Simulation summary

Formula	Method	Remark	Mass density (ρ) [g/cm^3]	Mean coordination	Average bond length [Å]	Formation energy [eV atom⁻¹]
a-Fe0.41Ni0.3Zr0.07B0.22	DFT-r2SCAN	a learned potential made the glass	7.595	11.9	2.473	-0.0948